r²SCAN predicts that rutile NbO2 (P42/mnm) (at 8 GPa) has a relative volume change of -2.893 %.
GGA-PBEsol predicts that Pd4SiGe (P-6m2) (under 3 GPa) has a relative volume change of -1.552 %.
GGA-PBE predicts that Nb2FeNaO6 (P4/mmm) (under 2.5 GPa) has a relative volume change of -1.299 %.
GGA-PBEsol predicts that SbTe3 (R3m) (at 4 GPa) has a relative volume change of -7.355 %.